Calculated properties

compound  space group  theory  average Bader volume of Tl [Å^3]  average Bader volume of Au [Å^3]  average Bader volume of Cl [Å^3]
tetragonal AuTl2Cl4  P4/mmm  r²SCAN+rVV10  29.5  24.0  28.9